{"formula": "La2ScZrP4", "sg": "P2/m, no. 10", "xc": "DFT-r2SCAN", "permittivity at 633 nm (ε1)": 11, "permittivity at 633 nm (ε2)": 10}
{"formula": "SrCa2YPd", "sg": "P4/mmm, no. 123", "xc": "DFT-r2SCAN", "permittivity at 633 nm (ε1)": -9.4, "permittivity at 633 nm (ε2)": 12}
{"formula": "Mn2GaN", "sg": "P63/mmc, no. 194", "xc": "DFT-r2SCAN", "permittivity at 633 nm (ε1)": -0.43, "permittivity at 633 nm (ε2)": 20}
{"formula": "Pt6Cu5Sn", "sg": "Cmmm", "xc": "DFT-r2SCAN", "permittivity at 633 nm (ε1)": -4.7, "permittivity at 633 nm (ε2)": 19}
{"formula": "La2Pd2Ga", "sg": "P4/mbm, no. 127", "xc": "DFT-r2SCAN", "permittivity at 633 nm (ε1)": -3.0, "permittivity at 633 nm (ε2)": 14}
{"formula": "Ta5Cu", "sg": "C2/m", "xc": "DFT-r2SCAN", "permittivity at 633 nm (ε1)": -8.3, "permittivity at 633 nm (ε2)": 27}
{"formula": "Ni3Al7", "sg": "Im-3m, no. 229", "xc": "DFT-r2SCAN", "permittivity at 633 nm (ε1)": 8.9, "permittivity at 633 nm (ε2)": 35}
{"formula": "VNiRh2", "sg": "P4/mmm", "xc": "DFT-r2SCAN", "permittivity at 633 nm (ε1)": -13, "permittivity at 633 nm (ε2)": 55}
{"formula": "Nb2CoB2", "sg": "Immm, no. 71", "xc": "DFT-r2SCAN", "permittivity at 633 nm (ε1)": 3.1, "permittivity at 633 nm (ε2)": 21}
{"formula": "Pt5Cu6Ag", "sg": "Cmmm", "xc": "DFT-r2SCAN", "permittivity at 633 nm (ε1)": -8.5, "permittivity at 633 nm (ε2)": 17}
{"formula": "Ba4Pd", "sg": "I4/mmm", "xc": "r²SCAN+rVV10", "permittivity at 633 nm (ε1)": -5.5, "permittivity at 633 nm (ε2)": 9.4}
{"formula": "Ca2NiCuGa", "sg": "Imm2, no. 44", "xc": "DFT-r2SCAN", "permittivity at 633 nm (ε1)": -4.4, "permittivity at 633 nm (ε2)": 13}
{"formula": "Rh5Si3", "sg": "Pbam, no. 55", "xc": "DFT-r2SCAN", "permittivity at 633 nm (ε1)": 3.6, "permittivity at 633 nm (ε2)": 28}
{"formula": "VMn2Rh", "sg": "P4/mmm", "xc": "DFT-r2SCAN", "permittivity at 633 nm (ε1)": 9.2, "permittivity at 633 nm (ε2)": 19}
{"formula": "Ti4Zn3", "sg": "P6/mmm, no. 191", "xc": "DFT-r2SCAN", "permittivity at 633 nm (ε1)": -3.3, "permittivity at 633 nm (ε2)": 22}
{"formula": "Ni2PdZn3", "sg": "P4/mmm", "xc": "DFT-r2SCAN", "permittivity at 633 nm (ε1)": -7.3, "permittivity at 633 nm (ε2)": 14}
{"formula": "Hf3Pd2CuZn3", "sg": "P-62m, no. 189", "xc": "DFT-r2SCAN", "permittivity at 633 nm (ε1)": -0.80, "permittivity at 633 nm (ε2)": 23}
{"formula": "CeGdAs", "sg": "I4/mmm, no. 139", "xc": "DFT-r2SCAN", "permittivity at 633 nm (ε1)": 3.0, "permittivity at 633 nm (ε2)": 14}
{"formula": "BaYTl2", "sg": "P4/mmm", "xc": "DFT-r2SCAN", "permittivity at 633 nm (ε1)": -8.0, "permittivity at 633 nm (ε2)": 21}
{"formula": "HfCrAl6", "sg": "P4/mmm, no. 123", "xc": "DFT-r2SCAN", "permittivity at 633 nm (ε1)": 0.82, "permittivity at 633 nm (ε2)": 27}
{"formula": "LaZn2Al", "sg": "Amm2, no. 38", "xc": "DFT-r2SCAN", "permittivity at 633 nm (ε1)": -1.5, "permittivity at 633 nm (ε2)": 35}
{"formula": "Ca2NiZn7", "sg": "P-4m2, no. 115", "xc": "DFT-r2SCAN", "permittivity at 633 nm (ε1)": -15, "permittivity at 633 nm (ε2)": 12}
{"formula": "La2IrAu3Ga4", "sg": "P-4m2, no. 115", "xc": "DFT-r2SCAN", "permittivity at 633 nm (ε1)": -3.2, "permittivity at 633 nm (ε2)": 18}
{"formula": "LaCuGe", "sg": "I41md, no. 109", "xc": "DFT-r2SCAN", "permittivity at 633 nm (ε1)": 4.1, "permittivity at 633 nm (ε2)": 16}
{"formula": "ZrNi4Ir", "sg": "F-43m, no. 216", "xc": "DFT-r2SCAN", "permittivity at 633 nm (ε1)": -1.1, "permittivity at 633 nm (ε2)": 24}
{"formula": "PdPt4Zn5", "sg": "P4/mmm, no. 123", "xc": "DFT-r2SCAN", "permittivity at 633 nm (ε1)": -5.5, "permittivity at 633 nm (ε2)": 14}
{"formula": "Sr2PdGa3Al4", "sg": "P-4m2", "xc": "DFT-r2SCAN", "permittivity at 633 nm (ε1)": 8.6, "permittivity at 633 nm (ε2)": 21}
{"formula": "CaZr4Ir5", "sg": "P4/mmm, no. 123", "xc": "DFT-r2SCAN", "permittivity at 633 nm (ε1)": -2.6, "permittivity at 633 nm (ε2)": 12}
{"formula": "LaAgZn3", "sg": "Cmcm, no. 63", "xc": "DFT-r2SCAN", "permittivity at 633 nm (ε1)": -6.2, "permittivity at 633 nm (ε2)": 14}
{"formula": "ordered ZrGe0.75Si0.25", "sg": "Pm, no. 6", "xc": "DFT-r2SCAN", "permittivity at 633 nm (ε1)": 1.3, "permittivity at 633 nm (ε2)": 18}
{"formula": "Y2PS", "sg": "P4/mmm, no. 123", "xc": "DFT-r2SCAN", "permittivity at 633 nm (ε1)": 1.5, "permittivity at 633 nm (ε2)": 1.7}
{"formula": "Hf2Rh5P", "sg": "Pbam", "xc": "DFT-r2SCAN", "permittivity at 633 nm (ε1)": 12, "permittivity at 633 nm (ε2)": 25}